crystal, system, method, remark, d(Si–N) at the TS (bond cleaved) [angstrom], lower bound on the imaginary frequency of the transition state [1/cm]
unpassivated TiN(100) surface, "reaction SiH3(NiPr2) → SiH3* + NiPr2* (dissociative adsorption), A = 1.16 nm² per surface cell", r2SCAN+rVV10, its electronic state is in doubt, 2.70, 69